## Sc2Re in P-3, trigonal
r2SCAN meta-GGA results
remark: the magnetic order is undecided
net magnetization: 0.20 μB/atom

## CsFeMoO5 in Pna21
HSE06 hybrid DFT results
calculated lowest direct bandgap: 3.14 eV

## Fe2Ni2PdAs4 in Cm
r2SCAN+rVV10 results
volumetric mass density: 7.73 g cm⁻³
decomposition energy (negative if stable): 52 meV per atom
E_coh: 4.25 eV/atom
D(EF): 0.43 per eV per atom

## CoMnAlO4 in Imma, orthorhombic
r2SCAN+U results
calculated lowest direct bandgap: 1.07 eV

## MnFeN in P31m, trigonal
DFT-LDA results
remark: the magnetic order is undecided
net magnetization: 0.50 μB/atom

## TiFe2B4 in Immm
r2SCAN meta-GGA results
volumetric mass density: 5.77 g cm⁻³
decomposition energy (negative if stable): 54 meV per atom
E_coh: 6.10 eV/atom
D(EF): 0.34 per eV per atom

## rutile FeF2 in P42/mnm
r2SCAN+U results
ΔEf: -2.54 eV/atom
lab value: formation enthalpy -2.457 eV/atom (298 K)

## NbFeB2 in Amm2, orthorhombic
DFT (PBEsol) results
bulk modulus K: 267 GPa

## Mg2ZrSe4 in Cmmm
r2SCAN+rVV10 results
bulk modulus K: 51 GPa

## aluminum phosphate in P-6m2, hexagonal
r2SCAN meta-GGA results
volumetric mass density: 2.24 g cm⁻³
decomposition energy (negative if stable): 733 meV per atom
E_coh: 5.18 eV/atom
lab value: AlPO4 (phase not stated): density 2.566 g/cm³ (298 K)

## Ba3CS in C2/m, monoclinic
r2SCAN meta-GGA results
ΔEf: -1.00 eV/atom

## NiSc2O5 in Pbcn
r2SCAN+U results
volumetric mass density: 4.67 g cm⁻³
decomposition energy (negative if stable): 122 meV per atom

## Mn2HTeBr in C2, monoclinic
r2SCAN+rVV10 results
V/N: 23.1 A^3/atom

## Li4Cu5AuAs2Cl2 in I4/mmm, tetragonal
r2SCAN meta-GGA results
V/N: 15.6 A^3/atom

## TiV2C3 in C2/m, monoclinic
r2SCAN meta-GGA results
net magnetization: 0.00 μB/atom

## CuSnCl3(11-23) surface in R-3c, rhombohedral
r2SCAN+rVV10 results
remark: may be polar
surface formation energy: 0.28 J/m2